r2SCAN+rVV10 gives Cd2SnGeP4 [I-4] a B<sub>0</sub> of 72 GPa.
r2SCAN gives wurtzite SiC a B<sub>0</sub> of 228 GPa. Measurements on SiC (β, F-43m) find a bulk modulus of 220 GPa.